Computed values

DFT-r2SCAN run on HfWSi in Pnma finished: a-axis length = 6.911 Å, b = 3.499 Å, cell length c = 8.158 Å, crystallographic density D_x = 13.15 g/cm3, mean nearest-neighbour distance = 2.580 Å
DFT-PBEsol run on HfTiN₂O in I4mm, ε_biax = +0.8% in the (110) plane (remark: without LO-TO splitting) finished: maximum zone-center phonon frequency (no LO-TO splitting) = 789 cm-1